Computed values

| Compound | Symmetry | System | Functional | Remark | Result |
|---|---|---|---|---|---|
| O dangling bond (backed by one Si) with added H near the interface of amorphous SiO2 on monolayer MoS2 | - | a-SiO2 side of interface 1, d = 0.5 Å | r2SCAN+rVV10 | one site in one model; a lower structure may be missing; the same calculation in HSE06 missed its lab check | binding energy (positive if bound) relative to a free H atom (Fermi level at mid-gap of monolayer MoS2) 4.73 eV; binding energy (positive if bound) relative to a free H atom (Fermi level at the CBM of monolayer MoS2) 3.86 eV |
| diamond cubic Si | Fd-3m, no. 227 | (Al_{Si}–Pt_{Si}) defect complex, spin magnetic moments of 0 and 1 μB in charge states +1 and 0, respectively | HSE | such values missed their lab check | relaxation energy (charge +1, from the geometry of charge 0) 0.14 eV; Huang Rhys factor (charge +1, from the geometry of charge 0) 10; effective phonon energy (charge +1, along the +1/0 configuration coordinate) 13 meV; relaxation energy (charge 0, from the geometry of charge +1) 0.15 eV; Huang Rhys factor (charge 0, from the geometry of charge +1) 11; effective phonon energy (charge 0, along the +1/0 configuration coordinate) 13 meV |
| missing O atom with 2 F atoms added, near the boundary of monoclinic HfO2(001) on amorphous SiO2 | - | 0.7 Å from interface 1, on the monoclinic HfO2 side | r²SCAN | one site in one model; not checked against measurements | binding energy (positive if bound) relative to 2 separate atoms of interstitial F 3.4 Å into the monoclinic HfO2 (Fermi level at mid-gap of monoclinic HfO2) 4.66 eV; binding energy (positive if bound) relative to 2 separate atoms of interstitial F 3.4 Å into the monoclinic HfO2 (Fermi level at the CBM of monoclinic HfO2) 2.42 eV |
| Ta2Si | I4/mcm | free-standing 1.76 nm thick (101) film, 27 atomic layers, both faces Ta-terminated and cut 0.34 Å above the next Si layer | r²SCAN | not checked against measurements | excess energy over the bulk crystal (0 K) 0.313 eV/atom; excess energy per nominal surface area (0 K) 2.75 J/m² |
| lone Ni adatom on 1.5% biaxially compressed W(110) | - | - | RPBE | the same calculation in r2SCAN+rVV10 missed its lab check on metal adatoms | adsorption energy from the free atom (negative if bound) -4.343 eV |
| monoclinic scandium aluminum nitride (ScAl7N8) | Cm, no. 8 | Au_{Sc} center, alloy with ordered site occupancies | r2SCAN with HSE06 band edges | - | lowest stable charge -2 e |
| amorphous indium-zinc oxide (1:5 In:Zn) | - | hydroxyl's O at an O vacancy holding two H (charge +2) | HSE06 ΔSCF on r2SCAN geometries | a learned potential made the glass; some sites include a lasting rearrangement of the glass | scatter (1σ) of the core-level O 1s binding-energy shift (over 6 sites) 0.49 eV |
| CdSe | F-43m | in tension along [100], other stresses relaxed | GGA-PBEsol | past the first instability in r2SCAN | true tensile stress (at 42.5% tensile strain) 16.9 GPa; true tensile stress (at 45% tensile strain) 16.6 GPa; true tensile stress (at 47.5% tensile strain) 15.7 GPa |